Computed values

[PBE] MnFePt2Ni4 (No. 12), +0.75% axial strain in the [001] direction: magnetization M = 1.2 μB/atom
[LDA] ZnNS3 (No. 12): atomic volume = 16 A^3/atom